With r2SCAN meta-GGA, we obtain for the (100) marcasite-type NiSb₂ surface (a half layer of Ni termination above Sb) a work function of 4.51 eV. With r2SCAN meta-GGA, we obtain for the (11-21) YMgTl surface (space group No. 189) (MgTl termination above Y) a work function of 3.77 eV. Calculations on the (0001) 6H-perovskite Ba₃MgIr₂O₉ surface (BaO₃ termination above Ir) with r2SCAN meta-GGA yield a work function of 3.99 eV. Calculations on the (100) HfNi₄P₂ surface (space group No. 136) (Ni termination above Ni and P) with r2SCAN meta-GGA yield a work function of 4.72 eV. Calculations on the (10-11) surface of SrHg3 (space group P63/mmc) (ending in 2 Hg over Sr) with r2SCAN meta-GGA yield a work function of 3.53 eV. Calculations on the (10-12) YScAg₂Sn₂ surface (space group No. 156) (Ag termination above Sn) with r2SCAN meta-GGA yield a work function of 3.98 eV. With r2SCAN meta-GGA, we obtain for the (100) MnAl₁₀ surface (space group No. 227) (4 Al termination above Al) a work function of 4.25 eV. Calculations on the (110) surface of Ti3NiAl2N (space group Fd-3m) (ending in half a plane of Al over 2 Ti) with r2SCAN meta-GGA yield a work function of 3.71 eV. With r2SCAN meta-GGA, we obtain for the (011) Sc₅AsSe₄ surface (space group No. 71) (Sc termination above As) a work function of 3.09 eV. With r2SCAN meta-GGA, we obtain for the (103) LaMnIrSi₂ surface (space group No. 119) (a half layer of Mn termination above Si) a work function of 3.45 eV. With r2SCAN meta-GGA, we obtain for the (10-11) surface of Sr3Ag2 (space group R-3) (ending in Ag over Sr and Sr) a work function of 2.71 eV. Calculations on the (110) surface of Y3InO (space group Pm-3m) (ending in half a plane of Y over YInO) with r2SCAN meta-GGA yield a work function of 3.10 eV. Calculations on the (001) Fe₂MnGa surface (space group No. 123) (MnGa termination above 2 Fe) with r2SCAN meta-GGA yield a work function of 4.61 eV. With r²SCAN+rVV10, we obtain for the (110) surface of Cu2HgSnTe2S2 (space group C2) (ending in Hg over Te) a work function of 4.99 eV. With r2SCAN meta-GGA, we obtain for the (11-21) La₃Pd₂CuIn₃ surface (space group No. 189) (a half layer of CuIn termination above 2 Pd) a work function of 3.52 eV. Calculations on the (110) tetragonal Zr₂Fe surface (2 Zr termination above Zr) with r2SCAN meta-GGA yield a work function of 3.49 eV. Calculations on the (110) surface of Zr6Ru7Al16 (space group Fm-3m) (ending in Zr2Ru3Al8 over 2 Al) with r2SCAN meta-GGA yield a work function of 4.42 eV. With r2SCAN meta-GGA, we obtain for the (011) ScMg₅In₂ surface (space group No. 38) (MgIn termination above 2 Mg) a work function of 3.85 eV. With r2SCAN meta-GGA, we obtain for the (110) inverse Heusler Fe₂CoSi surface (Fe₂CoSi termination above Fe₂CoSi) a work function of 4.78 eV. With r2SCAN meta-GGA, we obtain for the (0001) surface of ScHf4N5 (space group R-3m) (ending in half a plane of Sc over N) a work function of 3.64 eV. With r2SCAN meta-GGA, we obtain for the (001) YCoSn surface (space group No. 62) (Y termination above Sn) a work function of 2.99 eV. With r2SCAN meta-GGA, we obtain for the (110) HfCr₂ surface (space group No. 227) (a half layer of Cr termination above HfCr) a work function of 3.88 eV. Calculations on the (100) CaY₂Cu₃ surface (space group No. 123) (a half layer of Cu termination above CaY₂) with r2SCAN meta-GGA yield a work function of 3.50 eV. Calculations on the (001) Er₂Ni₂In surface (space group No. 65) (Ni₂In termination above 2 Er) with r2SCAN meta-GGA yield a work function of 4.38 eV.